Relaxed structures from a DFT study of an N vacancy near the interface of HfO2 on GaN(0001)

They can include metastable forms and reference structures, such as a clean host or a free molecule. Learned potentials proposed many of the starting structures, and made any amorphous part.

A periodic cell (Ga75H4Hf36N74O73, charge -4, net moment 1 μB), relaxed in r2SCAN:
262
Lattice="11.4785 0 0 -0.4415 11.47 0 0.3635 -0.1144 23.3649" pbc="T T T"
N 8.933 2.616 0.037
N 1.786 7.055 0.046
N 10.197 7.885 0.049
N 0.985 10.304 0.042
N 6.695 0.422 0.069
N 0.546 1.597 0.148
N 5.768 3.37 0.053
N 2.565 3.955 0.146
N 10.986 4.738 0.067
N 4.873 6.366 0.102
N 7.998 5.639 0.245
N 6.964 8.632 0.182
N 4.136 9.33 0.202
N 9.298 10.932 0.308
N 3.658 0.974 0.355
Ga 0.525 8.468 0.613
Ga 4.351 4.557 0.732
Ga 8.773 9.086 0.718
Ga 8.461 0.858 0.771
Ga 10.723 2.939 0.787
Ga 7.534 3.792 0.772
Ga 1.285 5.305 0.757
Ga 9.836 6.11 0.792
Ga 5.808 10.065 0.845
Ga 2.781 10.593 0.755
Ga 5.376 1.624 0.877
Ga 2.233 2.203 0.888
Ga 6.607 6.859 0.939
Ga 3.48 7.579 0.878
Ga -0.365 11.396 0.967
N 0.409 8.498 2.542
N 8.45 0.775 2.737
N 7.568 3.818 2.737
N 4.444 4.567 2.717
N 1.361 5.377 2.748
N 9.773 6.104 2.741
N 8.832 9.152 2.703
N 2.719 10.664 2.74
N 5.369 1.539 2.802
N 2.258 2.259 2.827
N 10.677 3.036 2.763
N 6.643 6.853 2.841
N 3.502 7.599 2.821
N 5.786 9.966 2.799
N 11.076 11.451 2.857
Ga 10.195 7.913 3.336
Ga 6.697 0.261 3.433
Ga 3.595 0.972 3.413
Ga 8.909 2.548 3.407
Ga 5.795 3.333 3.405
Ga 2.678 4.082 3.401
Ga 11.117 4.838 3.43
Ga 8.021 5.592 3.423
Ga 4.852 6.338 3.44
Ga 7.1 8.662 3.421
Ga 4.012 9.376 3.434
Ga 0.954 10.162 3.386
Ga 9.291 10.92 3.401
Ga 0.493 1.77 3.461
Ga 1.627 7.242 3.492
N 10.186 7.883 5.311
N 0.952 10.173 5.343
N 6.705 0.199 5.376
N 3.62 0.946 5.365
N 0.508 1.753 5.403
N 8.937 2.525 5.372
N 5.842 3.272 5.358
N 2.752 4.009 5.356
N 11.209 4.859 5.397
N 8.055 5.573 5.376
N 4.968 6.305 5.378
N 7.133 8.632 5.375
N 4.008 9.283 5.393
N 9.326 10.92 5.356
Ga 0.619 8.246 5.71
Ga 8.471 0.731 6.009
Ga 5.386 1.48 5.976
Ga 2.293 2.242 5.981
Ga 10.712 3.078 6.034
Ga 7.608 3.792 6
Ga 4.506 4.536 5.996
Ga 9.839 6.098 5.997
Ga 6.708 6.847 6.012
Ga 8.905 9.138 6.016
Ga 5.775 9.864 6.006
Ga 2.728 10.612 5.986
Ga 11.101 11.419 5.99
Ga 1.591 5.464 6.076
Ga 3.467 7.408 6.082
N 5.405 1.47 7.927
N 2.304 2.238 7.941
N 0.542 8.32 7.863
N 2.742 10.643 7.947
N 8.487 0.704 7.974
N 10.692 3.021 8.02
N 7.609 3.78 7.964
N 4.516 4.541 7.958
N 9.806 6.074 7.977
N 6.71 6.847 7.988
N 8.92 9.135 7.985
N 5.829 9.889 7.967
N 11.116 11.424 7.954
N 1.403 5.278 8.083
N 3.639 7.602 8.074
Ga 3.636 0.963 8.536
Ga 0.96 10.113 8.51
Ga 6.716 0.192 8.591
Ga 0.553 1.723 8.599
Ga 8.918 2.484 8.589
Ga 5.833 3.25 8.551
Ga 2.758 4.012 8.583
Ga 8.042 5.577 8.598
Ga 4.948 6.32 8.633
Ga 1.849 7.089 8.615
Ga 10.257 7.857 8.596
Ga 7.156 8.637 8.641
Ga 4.073 9.386 8.614
Ga 9.375 10.906 8.64
Ga 11.117 4.818 8.665
N 3.666 0.978 10.472
N 5.844 3.229 10.491
N 2.803 4.006 10.533
N 0.951 10.161 10.481
N 6.726 0.18 10.552
N 0.586 1.738 10.594
N 8.912 2.459 10.575
N 8.011 5.569 10.565
N 4.915 6.321 10.615
N 1.82 7.098 10.64
N 10.21 7.859 10.596
N 7.138 8.659 10.61
N 4.057 9.406 10.585
N 9.396 10.915 10.619
N 11.12 4.836 10.705
Ga 2.393 2.236 11.137
Ga 10.69 3.008 11.091
Ga 7.58 3.765 11.076
Ga 0.484 8.422 11.131
Ga 2.715 10.691 11.086
Ga 8.466 0.653 11.191
Ga 5.417 1.464 11.17
Ga 4.559 4.499 11.166
Ga 1.492 5.255 11.163
Ga 6.699 6.875 11.168
Ga 3.594 7.637 11.196
Ga 11.602 -0.052 11.251
Ga 9.731 6.107 11.337
Ga 8.908 9.137 11.342
Ga 5.794 9.923 11.286
H 8.89 9.223 12.898
O 2.505 11.008 12.878
O 5.378 1.261 12.982
O 2.535 2.337 13.039
O 10.591 2.788 12.955
O 7.545 3.671 12.96
O 4.855 4.207 13.003
O 2.14 5.253 12.985
O 6.44 6.901 13.021
O 0.634 8.642 13.016
O 0.337 0.072 13.141
O 8.321 0.603 13.132
O 9.235 6.235 13.123
O 3.409 7.876 13.102
O 5.654 9.93 13.158
Hf 1.564 7.048 13.874
Hf 0.711 1.934 13.977
Hf 8.825 2.457 13.959
Hf 6.492 5.108 14.117
Hf 3.908 0.836 14.168
Hf 5.157 8.045 14.197
Hf 3.405 4.366 14.397
Hf 1.224 10.195 14.353
O 4.742 6.048 14.641
O 11.46 5.985 14.678
Hf 6.873 11.087 14.655
O 6.831 8.997 15
O 8.966 4.103 15.123
Hf 9.461 6.184 15.055
O 1.855 0.816 15.181
O 1.5 3.433 15.166
O 3.067 10.474 15.194
O 10.464 1.85 15.389
O 2.442 5.947 15.439
O 7.728 1.689 15.535
O 3.98 2.529 15.481
O 1.466 8.281 15.483
O 5.552 0.401 15.559
O 7.466 6.321 15.617
O 6.036 4.105 15.801
O 11.319 10.155 15.816
O 8.545 10.726 15.879
O 4.302 8.418 16.114
O 9.697 7.946 16.245
Hf 0.731 4.954 16.316
Hf 10.715 0.188 16.676
Hf 5.998 2.224 16.727
Hf 7.837 8.854 16.685
O 10.076 5.261 16.906
Hf 4.188 10.426 16.875
Hf 9.399 3.179 16.99
Hf 2.986 7.184 17.005
Hf 2.487 2.209 17.065
O 6.234 10.189 17.135
Hf -0.005 8.603 17.22
O 2.467 4.353 17.328
O 4.68 5.908 17.305
Hf 6.716 5.472 17.456
O 0.75 6.606 17.52
O 0.839 1.137 17.567
O 7.542 3.453 17.614
O 11.488 3.536 17.551
O 3.536 0.53 17.723
O 6.871 7.527 17.928
O 2.041 8.945 17.88
O 9.796 1.433 18.055
O 4.427 2.848 18.112
O 10.611 10.218 18.206
O 6.088 0.923 18.352
O 8.174 9.606 18.674
Hf 3.849 4.762 18.761
O 8.48 5.857 18.781
O 4.415 9.817 18.843
Hf 10.564 5.674 18.913
O 3.074 6.769 19.045
O 10.468 7.705 19.091
Hf 11.538 2.275 19.187
Hf 6.345 10.578 19.182
O 2.138 2.637 19.269
O 5.878 4.87 19.26
O 10.031 3.737 19.532
Hf 4.226 1.21 19.672
Hf 7.893 7.574 19.725
Hf 2.83 8.977 19.757
Hf 9.613 10.53 19.953
O 11.382 0.602 20.31
O 1.166 5.158 20.3
O 8.318 0.197 20.439
O 6.397 8.92 20.448
O 2.373 10.818 20.364
O 5.658 0.087 20.747
O 5.496 2.536 20.702
O 1.259 7.986 20.771
O 3.83 4.715 20.87
O 10.028 5.937 21.038
O 9.001 8.783 20.973
O 3.929 7.916 21.144
O 11.604 2.899 21.246
O 7.884 3.45 21.234
Hf 6.092 4.435 21.2
O 6.868 6.457 21.168
Hf 2.472 6.411 21.264
Hf 10.791 7.904 21.304
O 11.114 9.938 21.267
O 2.907 1.61 21.369
Hf 2.052 3.525 21.439
Hf 7.036 1.362 21.506
Hf 1.431 0.048 21.636
Hf 9.926 3.945 21.616
Hf 5.706 8.015 22.068
H 8.242 5.768 22.622
H 3.972 0.986 22.705
H 9.777 10.813 22.663

A periodic cell (Ga75H4Hf36N74O73, charge -3), relaxed in r2SCAN:
262
Lattice="11.4785 0 0 -0.4415 11.47 0 0.3635 -0.1144 23.3649" pbc="T T T"
N 10.21 7.896 0.034
N 0.993 10.318 0.037
N 6.706 0.45 0.058
N 0.577 1.652 0.133
N 8.946 2.639 0.054
N 5.761 3.423 0.05
N 2.544 4.025 0.112
N 10.974 4.761 0.109
N 4.854 6.424 0.124
N 1.806 7.062 0.114
N 7.994 5.665 0.248
N 6.978 8.663 0.184
N 4.138 9.362 0.207
N 9.318 10.964 0.284
N 3.665 1.017 0.357
Ga 0.516 8.491 0.629
Ga 4.357 4.606 0.736
Ga 8.796 9.112 0.704
Ga 8.472 0.882 0.775
Ga 10.727 2.962 0.82
Ga 7.536 3.818 0.777
Ga 1.244 5.319 0.835
Ga 9.824 6.135 0.81
Ga 2.788 10.631 0.763
Ga 5.39 1.665 0.865
Ga 2.242 2.239 0.907
Ga 3.499 7.629 0.94
Ga 5.815 10.101 0.855
Ga -0.348 11.444 0.947
Ga 6.617 6.886 0.952
N 0.41 8.522 2.551
N 8.454 0.797 2.735
N 7.57 3.842 2.739
N 4.441 4.598 2.717
N 8.838 9.179 2.691
N 2.721 10.692 2.74
N 0.046 0.013 2.839
N 5.376 1.566 2.791
N 2.267 2.295 2.829
N 10.681 3.059 2.784
N 1.36 5.401 2.787
N 9.772 6.13 2.754
N 6.644 6.879 2.848
N 5.788 9.991 2.801
N 3.501 7.631 2.863
Ga 10.193 7.94 3.344
Ga 6.701 0.287 3.433
Ga 3.606 0.999 3.413
Ga 8.907 2.569 3.414
Ga 5.796 3.357 3.405
Ga 2.687 4.109 3.425
Ga 8.02 5.614 3.433
Ga 7.108 8.69 3.421
Ga 0.954 10.192 3.386
Ga 9.3 10.944 3.395
Ga 0.499 1.794 3.469
Ga 11.108 4.861 3.456
Ga 4.857 6.363 3.456
Ga 1.623 7.275 3.527
Ga 4.015 9.411 3.453
N 10.182 7.905 5.315
N 0.951 10.199 5.341
N 6.706 0.216 5.374
N 3.623 0.963 5.361
N 0.512 1.772 5.405
N 8.939 2.542 5.375
N 5.844 3.289 5.356
N 2.757 4.024 5.367
N 11.211 4.88 5.412
N 8.055 5.591 5.381
N 4.972 6.321 5.387
N 7.133 8.653 5.373
N 4.008 9.303 5.403
N 9.329 10.94 5.35
Ga 0.608 8.278 5.721
Ga 11.541 -0.03 5.992
Ga 8.472 0.747 6.008
Ga 5.388 1.496 5.975
Ga 2.296 2.256 5.986
Ga 10.713 3.094 6.039
Ga 7.608 3.808 6.001
Ga 4.512 4.551 6.001
Ga 9.836 6.118 6.002
Ga 6.711 6.867 6.014
Ga 8.902 9.161 6.016
Ga 5.776 9.883 6.009
Ga 2.727 10.633 5.989
Ga 1.597 5.478 6.083
Ga 3.469 7.422 6.084
N 5.403 1.479 7.924
N 2.303 2.248 7.942
N 0.54 8.333 7.857
N 2.74 10.655 7.948
N 11.556 -0.035 7.954
N 8.485 0.714 7.973
N 10.692 3.03 8.023
N 7.609 3.79 7.963
N 4.515 4.553 7.959
N 9.804 6.087 7.978
N 6.708 6.862 7.987
N 8.917 9.148 7.983
N 5.828 9.9 7.968
N 1.403 5.289 8.082
N 3.635 7.614 8.072
Ga 3.635 0.975 8.537
Ga 5.831 3.258 8.543
Ga 0.958 10.125 8.507
Ga 6.713 0.202 8.589
Ga 0.554 1.732 8.6
Ga 8.916 2.492 8.586
Ga 2.757 4.021 8.578
Ga 8.038 5.588 8.591
Ga 4.946 6.332 8.629
Ga 1.846 7.1 8.611
Ga 10.254 7.87 8.591
Ga 7.154 8.649 8.643
Ga 4.072 9.396 8.611
Ga 9.373 10.916 8.637
Ga 11.114 4.828 8.657
N 6.719 0.184 10.55
N 3.662 0.984 10.472
N 5.838 3.233 10.479
N 2.798 4.009 10.526
N 0.949 10.164 10.476
N 0.586 1.742 10.596
N 8.91 2.46 10.575
N 8.003 5.574 10.554
N 4.91 6.328 10.609
N 1.814 7.101 10.633
N 10.207 7.866 10.587
N 7.134 8.665 10.611
N 4.053 9.409 10.584
N 9.393 10.918 10.615
N 11.114 4.839 10.694
Ga 2.392 2.242 11.138
Ga 10.69 3.011 11.084
Ga 7.573 3.769 11.055
Ga 4.554 4.505 11.148
Ga 1.484 5.257 11.143
Ga 0.48 8.425 11.123
Ga 2.712 10.695 11.076
Ga 11.599 -0.05 11.243
Ga 8.46 0.65 11.179
Ga 5.414 1.471 11.165
Ga 6.694 6.879 11.161
Ga 3.586 7.641 11.189
Ga 9.725 6.112 11.312
Ga 8.905 9.14 11.341
Ga 5.789 9.927 11.287
O 10.595 2.784 12.949
O 7.521 3.656 12.935
H 8.89 9.225 12.897
O 2.501 11.008 12.869
O 5.371 1.269 12.977
O 2.536 2.348 13.047
O 4.841 4.201 12.985
O 2.109 5.233 12.972
O 6.423 6.889 13.015
O 0.626 8.625 13.01
O 0.338 0.057 13.135
O 8.306 0.582 13.128
O 9.225 6.239 13.093
O 3.39 7.86 13.099
O 5.645 9.925 13.16
Hf 8.815 2.445 13.91
Hf 1.542 7.022 13.867
Hf 0.705 1.91 13.974
Hf 6.469 5.092 14.094
Hf 3.913 0.819 14.16
Hf 5.135 8.023 14.19
Hf 1.228 10.175 14.337
Hf 3.376 4.335 14.364
O 4.72 6.028 14.634
Hf 6.876 11.056 14.65
O 11.438 5.957 14.677
Hf 9.435 6.167 15.021
O 6.822 8.972 14.986
O 8.945 4.089 15.066
O 1.862 0.792 15.176
O 1.499 3.391 15.196
O 3.08 10.44 15.174
O 10.459 1.814 15.362
O 2.417 5.898 15.428
O 3.982 2.512 15.483
O 1.459 8.25 15.475
O 5.563 0.388 15.55
O 7.755 1.705 15.551
O 7.442 6.312 15.612
O 6.026 4.086 15.783
O 11.32 10.132 15.797
O 8.546 10.692 15.878
O 4.292 8.373 16.123
O 9.688 7.917 16.239
Hf 0.694 4.92 16.32
Hf 10.715 0.161 16.66
Hf 5.989 2.216 16.703
Hf 7.825 8.807 16.667
Hf 9.348 3.112 16.916
O 9.994 5.23 16.869
Hf 4.19 10.389 16.854
Hf 2.972 7.121 16.992
Hf 2.491 2.199 17.052
O 6.236 10.169 17.116
Hf -0.006 8.57 17.19
O 4.634 5.835 17.302
O 2.418 4.337 17.371
Hf 6.656 5.452 17.432
O 11.401 3.514 17.537
O 0.722 6.57 17.503
O 0.842 1.139 17.572
O 7.522 3.45 17.607
O 3.544 0.507 17.707
O 6.839 7.508 17.924
O 2.036 8.898 17.86
O 9.779 1.403 18.033
O 4.41 2.824 18.118
O 10.62 10.192 18.185
O 6.105 0.91 18.343
O 8.178 9.561 18.663
Hf 3.807 4.73 18.816
Hf 10.379 5.657 18.847
O 8.407 5.839 18.796
O 4.421 9.806 18.833
O 3.071 6.727 19.052
O 10.49 7.678 19.085
Hf 11.514 2.254 19.181
Hf 6.365 10.559 19.157
O 2.098 2.696 19.309
O 5.847 4.856 19.261
Hf 4.299 1.152 19.626
O 10.058 3.737 19.579
Hf 7.846 7.591 19.743
Hf 2.837 8.92 19.711
Hf 9.636 10.475 19.933
O 11.362 0.577 20.319
O 2.356 10.742 20.323
O 8.34 0.157 20.414
O 6.407 8.929 20.459
O 5.69 0.053 20.729
O 5.529 2.502 20.691
O 1.378 5.115 20.717
O 1.354 7.885 20.837
O 3.894 4.691 20.966
O 10.046 5.911 21.027
O 9.03 8.738 20.969
O 3.982 7.925 21.112
O 7.917 3.416 21.236
Hf 6.129 4.405 21.19
O 6.856 6.458 21.188
O 11.176 9.862 21.19
O 2.947 1.51 21.318
O 11.629 2.874 21.257
Hf 10.839 7.836 21.279
Hf 7.078 1.335 21.479
Hf 2.093 3.351 21.485
Hf 2.642 6.435 21.454
Hf 1.443 -0.043 21.592
Hf 9.963 3.934 21.652
Hf 5.735 8.047 22.11
H 8.247 5.792 22.624
H 9.764 10.868 22.636
H 3.979 1.003 22.705

A periodic cell (Ga75H4Hf36N74O73, charge -2, net moment 1 μB), relaxed in r2SCAN:
262
Lattice="11.4785 0 0 -0.4415 11.47 0 0.3635 -0.1144 23.3649" pbc="T T T"
N 8.921 2.564 0.038
N 2.572 3.925 0.043
N 6.707 0.396 0.079
N 0.556 1.541 0.15
N 5.777 3.34 0.059
N 10.927 4.69 0.078
N 4.887 6.346 0.072
N 1.817 6.989 0.082
N 10.245 7.849 0.095
N 0.993 10.216 0.102
N 6.995 8.608 0.207
N 4.16 9.319 0.19
N 7.988 5.618 0.267
N 9.318 10.891 0.332
N 3.663 0.945 0.354
Ga 4.362 4.539 0.711
Ga 1.235 5.206 0.717
Ga 0.559 8.386 0.733
Ga 8.471 0.812 0.788
Ga 10.711 2.87 0.786
Ga 7.541 3.764 0.78
Ga 9.818 6.084 0.824
Ga 8.81 9.045 0.755
Ga 2.792 10.562 0.775
Ga 5.383 1.596 0.881
Ga 2.232 2.169 0.874
Ga 3.53 7.566 0.878
Ga 5.832 10.052 0.851
Ga 6.606 6.836 0.958
Ga -0.341 11.342 0.992
N 1.31 5.194 2.615
N 8.459 0.733 2.749
N 10.65 2.948 2.747
N 7.564 3.799 2.748
N 4.428 4.564 2.701
N 0.534 8.336 2.708
N 8.889 9.1 2.742
N 5.371 1.528 2.807
N 2.258 2.219 2.805
N 9.761 6.082 2.765
N 3.55 7.599 2.784
N 5.824 9.955 2.795
N 2.727 10.644 2.753
N 6.637 6.837 2.86
N -0.373 11.373 2.881
Ga 6.702 0.253 3.437
Ga 3.595 0.955 3.413
Ga 8.886 2.51 3.412
Ga 5.777 3.333 3.398
Ga 2.665 4.038 3.378
Ga 11.064 4.757 3.374
Ga 8.007 5.58 3.438
Ga 10.263 7.863 3.419
Ga 7.13 8.645 3.43
Ga 4.044 9.383 3.416
Ga 0.988 10.079 3.446
Ga 9.309 10.884 3.422
Ga 0.494 1.717 3.454
Ga 4.835 6.34 3.458
Ga 1.768 6.937 3.519
N 2.667 4.088 5.338
N 11.008 4.763 5.326
N 6.708 0.262 5.377
N 3.591 1.019 5.362
N 0.486 1.748 5.395
N 8.876 2.518 5.373
N 5.782 3.344 5.353
N 7.982 5.618 5.389
N 4.806 6.428 5.405
N 10.319 7.883 5.381
N 7.16 8.65 5.385
N 4.1 9.485 5.356
N 0.964 10.154 5.387
N 9.327 10.919 5.377
Ga 1.309 5.535 5.78
Ga 8.466 0.735 6.019
Ga 5.364 1.533 5.964
Ga 2.255 2.305 5.975
Ga 10.647 3.029 6.024
Ga 7.564 3.82 5.991
Ga 4.421 4.62 5.982
Ga 9.794 6.117 5.998
Ga 6.618 6.889 6.012
Ga 3.357 7.773 6.038
Ga 8.955 9.121 6.027
Ga 5.835 9.936 6.007
Ga 2.726 10.69 5.994
Ga 11.108 11.41 5.996
Ga 0.781 8.261 6.101
N 5.386 1.508 7.913
N 2.276 2.284 7.929
N 4.485 4.585 7.937
N 1.384 5.36 7.947
N 11.539 -0.006 7.962
N 8.474 0.73 7.98
N 10.669 3.054 8.008
N 7.584 3.806 7.951
N 9.775 6.11 7.978
N 6.678 6.883 7.982
N 8.896 9.159 7.995
N 5.814 9.929 7.966
N 2.723 10.693 7.959
N 3.607 7.647 8.055
N 0.475 8.407 8.094
Ga 3.616 1.018 8.531
Ga 5.799 3.292 8.525
Ga 2.706 4.082 8.518
Ga 6.695 0.232 8.587
Ga 0.532 1.763 8.591
Ga 8.895 2.517 8.58
Ga 11.119 4.867 8.605
Ga 8.008 5.605 8.578
Ga 4.908 6.367 8.605
Ga 1.825 7.127 8.616
Ga 7.129 8.671 8.637
Ga 4.053 9.428 8.615
Ga 0.945 10.197 8.585
Ga 9.361 10.93 8.643
Ga 10.197 7.886 8.665
N 6.703 0.218 10.543
N 3.647 1.023 10.466
N 5.817 3.266 10.462
N 2.769 4.049 10.483
N 7.981 5.596 10.543
N 0.94 10.219 10.533
N 0.566 1.775 10.582
N 8.895 2.493 10.563
N 4.889 6.359 10.592
N 1.8 7.125 10.643
N 10.173 7.887 10.646
N 7.117 8.691 10.604
N 4.037 9.44 10.583
N 9.38 10.942 10.621
N 11.103 4.87 10.659
Ga 2.373 2.284 11.12
Ga 10.677 3.046 11.071
Ga 7.55 3.794 11.051
Ga 4.527 4.536 11.123
Ga 1.469 5.286 11.135
Ga 6.672 6.904 11.149
Ga 0.465 8.46 11.121
Ga 2.71 10.737 11.094
Ga 8.446 0.681 11.169
Ga 5.397 1.507 11.16
Ga 3.572 7.669 11.19
Ga 11.58 -0.008 11.266
Ga 9.702 6.123 11.313
Ga 5.777 9.957 11.28
Ga 8.875 9.169 11.368
O 10.601 2.812 12.934
O 7.519 3.679 12.929
H 8.833 9.277 12.921
O 2.51 11.041 12.883
O 5.37 1.297 12.969
O 2.521 2.392 13.027
O 4.826 4.232 12.957
O 2.082 5.261 12.96
O 6.427 6.918 13.002
O 0.626 8.646 13.015
O 0.333 0.089 13.147
O 8.312 0.618 13.105
O 9.229 6.222 13.097
O 3.398 7.888 13.096
O 5.652 9.948 13.149
Hf 8.822 2.477 13.907
Hf 1.548 7.054 13.874
Hf 0.708 1.942 13.979
Hf 6.464 5.118 14.086
Hf 3.925 0.844 14.171
Hf 5.149 8.051 14.186
Hf 3.365 4.356 14.343
Hf 1.241 10.203 14.345
O 4.721 6.048 14.621
Hf 6.893 11.09 14.633
O 11.449 5.993 14.683
Hf 9.444 6.184 15.027
O 6.825 9.01 14.99
O 8.969 4.107 15.071
O 1.878 0.822 15.167
O 1.5 3.423 15.193
O 3.092 10.466 15.184
O 10.471 1.84 15.369
O 2.428 5.925 15.426
O 5.58 0.405 15.548
O 7.764 1.714 15.527
O 3.988 2.546 15.466
O 1.478 8.276 15.481
O 7.45 6.33 15.59
O 6.052 4.106 15.776
O -0.142 10.155 15.807
O 8.558 10.727 15.871
O 4.312 8.401 16.122
O 9.7 7.942 16.243
Hf 0.711 4.952 16.327
Hf 10.728 0.181 16.67
Hf 6.019 2.239 16.7
Hf 7.841 8.852 16.668
Hf 9.386 3.139 16.918
O 10.016 5.247 16.874
Hf 4.212 10.414 16.862
Hf 2.513 2.222 17.048
Hf 2.992 7.154 16.984
O 6.252 10.186 17.143
Hf 0.001 8.596 17.199
O 4.674 5.875 17.294
O 2.442 4.364 17.364
Hf 6.698 5.472 17.426
O 0.718 6.597 17.526
O 0.861 1.159 17.561
O 7.552 3.461 17.596
O 11.436 3.543 17.554
O 3.565 0.535 17.704
O 6.894 7.522 17.915
O 2.056 8.921 17.86
O 9.808 1.426 18.045
O 4.446 2.853 18.098
O 10.636 10.21 18.2
O 6.127 0.933 18.345
O 8.203 9.593 18.677
Hf 3.846 4.761 18.784
O 8.44 5.831 18.799
Hf 10.421 5.665 18.867
O 4.432 9.854 18.851
O 3.083 6.745 19.039
O 10.438 7.691 19.116
Hf 11.539 2.252 19.183
Hf 6.387 10.586 19.18
O 2.154 2.684 19.287
O 5.881 4.878 19.255
Hf 4.334 1.183 19.618
O 10.092 3.737 19.59
Hf 7.914 7.603 19.723
Hf 2.858 8.941 19.712
Hf 9.647 10.494 19.959
O 11.406 0.571 20.319
O 8.361 0.188 20.445
O 2.339 10.713 20.372
O 6.436 8.933 20.451
O 5.713 0.087 20.744
O 5.547 2.532 20.687
O 1.367 5.114 20.655
O 1.338 7.899 20.811
O 3.899 4.715 20.931
O 10.07 5.912 21.049
O 9.038 8.756 21.009
O 3.999 7.915 21.105
Hf 6.148 4.441 21.18
O 6.909 6.468 21.167
O 2.961 1.487 21.318
O 11.685 2.864 21.262
O 7.928 3.451 21.25
Hf 10.839 7.85 21.324
O 11.159 9.877 21.254
Hf 2.159 3.346 21.4
Hf 2.62 6.444 21.394
Hf 7.09 1.368 21.522
Hf 1.442 -0.054 21.643
Hf 9.992 3.928 21.65
Hf 5.77 8.023 22.077
H 8.248 5.745 22.643
H 4 0.927 22.701
H 9.782 10.767 22.686
